Calculated properties

Calculations on TiRh4Zn2Al (100) (space group #123) (terminated by TiRh2Zn over Rh2ZnAl) with DFT-r2SCAN yield a work function of 4.65 eV.
With DFT-r2SCAN, we obtain for Hf4C3N (10-11) (space group #166) (terminated by a half layer of N over Hf) a work function of 4.43 eV.
Calculations on Pd2Pt2SeS3 (001) (space group #115) (terminated by Pd over S) with DFT-r2SCAN yield a work function of 3.87 eV.
Calculations on the (110) surface of Zr13S24 (space group P-1) (ending in Zr over 12 S) with DFT-r2SCAN yield a work function of 4.18 eV.
Calculations on L21 Co2HfGa (111) (terminated by a half layer of Co over Ga) with DFT-r2SCAN yield a work function of 4.18 eV.
With DFT-r2SCAN, we obtain for the (001) surface of Er2RuIn (space group P4/mmm) (ending in In over Er) a work function of 3.81 eV.
With DFT-r2SCAN, we obtain for the (110) surface of Nb2Co21B6 (space group Fm-3m) (ending in Co over 4 Co) a work function of 4.66 eV.
With DFT-r2SCAN, we obtain for Ce2IrIn8 (001) (space group #123) (terminated by CeIn over 2 In) a work function of 3.29 eV.
Calculations on NdCrOSe2 (001) (space group #12) (terminated by NdSe over O) with DFT-r2SCAN yield a work function of 2.93 eV.
With DFT-r2SCAN, we obtain for Nb3VO8 (001) (space group #8) (terminated by 2 O over O) a work function of 2.97 eV.
With DFT-r2SCAN, we obtain for FeNi4 (121) (space group #87) (terminated by FeNi4 over FeNi4) a work function of 4.97 eV. Experiment gives FeNi4 (Fm-3m) a work function of 5 eV.
With DFT-r2SCAN, we obtain for the (110) surface of TiMnFeGe (space group F-43m) (ending in TiMnFeGe over TiMnFeGe) a work function of 4.32 eV.
With r2SCAN+rVV10, we obtain for SrPd2Bi2 (001) (space group #11) (terminated by Sr over Bi) a work function of 2.50 eV.
With DFT-r2SCAN, we obtain for Sr5In3 (101) (space group #140) (terminated by a half layer of Sr over Sr and In) a work function of 2.56 eV.
Calculations on the (110) surface of Gd2Au2Sn (space group P4/mbm) (ending in half a plane of Gd over Au) with DFT-r2SCAN yield a work function of 3.71 eV.
Calculations on FeCoAl (0001) (space group #156) (terminated by a half layer of Co over Al) with DFT-r2SCAN yield a work function of 4.29 eV.